First-principles data

We ran r2SCAN on the (21-30) face of Sc2RuAl3 (P6_3/mmc, hexagonal) and found that its surface energy is 1.62 J m⁻².

When the (111) face of LiMgAu (F-43m, cubic) is calculated with r2SCAN, the surface energy is 0.54 J m⁻².

We ran r2SCAN on the (011) surface of AgBiCu15Ga8Al7Te32 (P1) and found that its surface energy is 0.35 J m⁻².

We ran r2SCAN+rVV10 on the (10-2) face of (N2O)(SO2F2)3 (P1, triclinic) and found that its surface energy is 0.10 J m⁻².

We ran r2SCAN on the (102) face of Hf9Ta7N24 (Pm, monoclinic) and found that its surface energy is 1.86 J m⁻².

When the (110) face of Hf2TiO6 (Pbcn, orthorhombic) is calculated with r2SCAN+U, the surface energy is 1.42 J m⁻².

We ran r2SCAN on the (010) surface of Na3O(OH) (Pnma) and found that its surface energy is 0.44 J m⁻².

When the (100) face of KSc(CO3)2 (I-42d, tetragonal) is calculated with r2SCAN (remark: perhaps lowered by a distortion), the surface energy is 0.60 J m⁻².